DFT results

formula & space group & method & result & experiment \\
\hline
monoclinic BaSrAu2Si4P6 & Pm & optB88-vdW & average electron effective mass 0.66 mₑ & - \\
zinc-blende SiC & - & LC-ωPBE & calculated direct gap Eg,dir 11.07 eV & smallest direct gap = 6.0 eV (3C, 298 K) \\
monoclinic Cd2HgSe3 & Cc & DFT-r2SCAN & calculated direct gap Eg,dir 0.446 eV & - \\
V6Ge2P & P-62m & DFT-r2SCAN & average DOS within approximately ±0.2 eV of the Fermi level 0.998 states/eV per atom & - \\